We ran DFT-r2SCAN on Li2NiH4 (space group I4/mmm, no. 139) and found that its shear modulus (Hill average) is 16.00 GPa, its Young's modulus (Hill average) is 41.50 GPa, its elastic constant C11 is 99.39 GPa, its elastic constant C12 is 3.91 GPa and its elastic constant C13 is 5.82 GPa.